First-principles data

triclinic C20H28S4 (P-1, no. 2) / SCC-DFTB+LJ (tight binding) / theoretical smallest direct gap 1.545 eV
triclinic C8H8OS2 (P-1, no. 2), +1% isotropic strain within the (001) plane / HSE06+D3(BJ) / theoretical smallest direct gap 2.869 eV / energy relative to the unstrained cell 0.139 meV/atom / mean in-plane stress, positive in tension 0.248 GPa
rhombohedral Ni7 Ta6 (R-3m, no. 166) / EAM (force field) (remark: without LO-TO splitting) / highest zone-center phonon frequency 360 cm-1
cubic Co7 Pt1 (Fm-3m, no. 225) / EAM (force field) / volume 11.5 Å³/atom
Fe3Mn2Pt4Au3 (P2/m) / DFT-r2SCAN / net magnetic moment 1.03 μB/atom
rhombohedral Br6 Sn1 Zn1 (R-3, no. 148) / DFT-HSE06 / theoretical smallest direct gap 1.825 eV
trigonal As4 Ba3 Cu2 Mg2 (P-3m1, no. 164), ε_[11-20] = -1%, uniaxial / DFT-HSE06 / mean transverse strain 0.257 %
Cu2ZnSnS3Se (Cc) / DFT-PBEsol / density of states within about 0.4 eV of the Fermi level 0.304 states/eV per atom
rhombohedral Mo1 N5 Zr4 (R-3m, no. 166) / DFT-PBEsol / formation energy -1.63 eV/atom
monoclinic Cu6 S4 Se3 Te1 V2 (Cm, no. 8), -0.5% isotropic strain within the (001) plane / GLLB-SC / theoretical smallest direct gap 1.403 eV
SrCuSeF (P4/nmm) / DFT-HSE06 / onset of strong absorption (10 per μm) 3.518 eV / reflectance at 589 nm 17.23 % / refractive index at 589 nm 2.419 / extinction coefficient at 589 nm 0.000 / refractive index at 193 nm 2.064 / extinction coefficient at 193 nm 1.239
orthorhombic Fe1 Ni2 (Pnma, no. 62) / MACE-MPA-0 (machine-learned potential) / volume 11.3 Å³/atom
TlCuSe (P63/mmc) / DFT-PBEsol / Poisson's ratio (Hill average) 0.333 / longitudinal speed of sound in a polycrystal 3.032 km/s
NbNi7 (Fm-3m) / DFT-PBEsol / net magnetic moment 0.10 μB/atom
monoclinic C5 Fe1 O5 (C2/c, no. 15), 6 GPa / rVV10 / theoretical smallest direct gap 3.206 eV
ScTiTaO6 (P-31c) / DFT-HSE06 / mean electron effective mass 1.65 m_e
Mg6MnO8 (Fm-3m), +1% uniaxial strain along [001] / DFT (LDA) / largest spin moment on one atom 2.657 μB
Y8Fe2InGa5 (I4/mmm) / DFT-PBEsol / transverse speed of sound in a polycrystal 2.360 km/s / elastic Debye temperature 281.3 K
W2RuPt (P4/mmm) / DFT-PBEsol / formation energy -0.17 eV/atom
Ti2Ta2CoAl7 (Imm2), -0.5% biaxial strain in the (001) plane / DFT-r2SCAN / density of states within about 0.4 eV of the Fermi level 0.483 states/eV per atom / spin polarisation near the Fermi level -7.19 % / largest spin moment on one atom 1.335 μB
tetragonal Ba1 Pd2 Sb2 (I4/mmm, no. 139), ε_[100] = +1.2%, uniaxial / DFT-HSE06 / theoretical band gap 0.00 eV
tetragonal Be1 Li2 Se4 Sn1 (I-4, no. 82) / DFT (LDA) / mean electron effective mass 0.27 m_e
Ba2BiBr (R-3m) / HSEsol / bulk modulus 22 GPa
trigonal Cd2 Mg3 Pd4 (P-3m1, no. 164), same cell size and shape as Mg3Pd4In2 / vdW-DF-cx / density of states within about 0.2 eV of the Fermi level 0.355 states/eV per atom
MnAl2GeO6 (R3), on the lattice of MnAl2SnO6 / DFT-HSE06 / net magnetic moment 0.50 μB/atom
tetragonal Ba2 Cu4 Ga1 In3 (P-4m2, no. 115) / DFT-PBEsol (remark: doubtful) / density of states within about 0.2 eV of the Fermi level 0.643 states/eV per atom
orthorhombic Ba1 In6 Mg2 Sr1 (C222, no. 21) / DFT (LDA) / density of states within about 0.2 eV of the Fermi level 0.310 states/eV per atom
rhombohedral Al1 In3 O6 (R3, no. 146), 9 GPa / DFT-r2SCAN (remark: doubtful) / hole mass (harmonic mean over directions) 2.475 m_e
triclinic C14H10In2Cl4O4 (P-1, no. 2) / DFT (LDA) (remark: doubtful) / mean electron effective mass 3.65 m_e
trigonal Pb5 Se3 Te3 Zn1 (P3m1, no. 156) / DFT-PBEsol / formation energy -0.39 eV/atom
cubic O4 Pb1 Si1 (F-43m, no. 216), same cell size and shape as SnSiO4 / DFT (LDA) / theoretical band gap 2.02 eV
Mo3VS8 (P-6m2), +0.75% biaxial strain in the (0001) plane / vdW-DF2 / net magnetic moment 0.08 μB/atom